{"compound": "rutile TiO2", "space_group": "P42/mnm, #136", "system": "iridium on the titanium site (Ir(Ti)), charge +1, spin 1, about D2h symmetry, nucleus: Ti with 6 O at 1.88 to 2.05 Å, 3.61 Å from the atom with the most spin, mean of 4 alike", "method": "PBEsol on HSE06 geometries", "remark": "not checked against measurements", "e²qQ/h of ⁴⁷Ti [MHz]": -16.7}